Computed values

Task: estimate the HSE06 on r²SCAN geometries result for a recoiling Si atom in Si2N2O (sinoite structure, axes c < b < a, bonded to 3 N and 1 O, 200-atom cell at 0 K, kicked about 3° off the line of one of its bonds, towards that neighbour, 3° from pointing at a bonded neighbour, 97° from the c axis, on a line that passes 0.1 Å from the O atom 1.6 Å ahead, one trajectory after a recoil of 32.6 eV) (remark: not checked against measurements).
Answer: stored energy of the relaxed damage 7.29 eV

Task: estimate the HSE06 on r²SCAN geometries result for a primary knock-on arsenic atom in ordered In0.5Ga0.5As (CuAu-ordered zinc-blende lattice, recoiling atom coordinated by 2 Ga and 2 In, 144-atom supercell at 0 K, launched along [0.53 -1 -0.79] (57° from the nearest bonded neighbour), 1.5 Å impact parameter on the In atom 4.7 Å ahead, one trajectory, recoil energy 11.9 eV) (remark: not checked against measurements).
Answer: stored energy of the relaxed damage 6.42 eV